First-principles data

* ScCu$_{5}$ (F$\bar{4}$3m): PBEsol ΔE$_{f}$ -0.17 eV per atom
* Sr$_{2}$AlVO$_{6}$ (Fm$\bar{3}$m): LDA ΔE$_{f}$ -3.29 eV per atom